First-principles data

- antiperovskite MgCo3C (space group Pm-3m): PBEsol bulk modulus 219 GPa
- BaMnFe3ScO8 (space group P3): r2SCAN+U bulk modulus 136 GPa
- LaAl2 (lanthanum dialuminide) (space group Cmmm): r2SCAN bulk modulus 64 GPa; vs experimental value: LaAl2 (Fd-3m): bulk modulus = 69 GPa
- FrAcPo2 (space group Fm-3m): r2SCAN+rVV10 bulk modulus 36 GPa